Calculated properties

Q: What does r2SCAN+rVV10 give for MgAlBO4 (Pnma)?
A: The net moment is 0.00 μB per atom.

Q: What does HSE06 give for Cd3PrP3 (P6_3/mmc, no. 194) (remark: 4f moments left out)?
A: The net moment is 0.00 μB per atom.

Task: estimate the r2SCAN+rVV10 result for TlInS2-III (P63/mmc).
Answer: lattice thermal conductivity in its best direction at 300 K by the Boltzmann equation in r2SCAN 1.83 W/(m K)

Q: What does r²SCAN give for a (061)-oriented surface of InNi2Y2 (Cmmm, no. 65) (NM calculation)?
A: The surface energy is 1.31 J/m².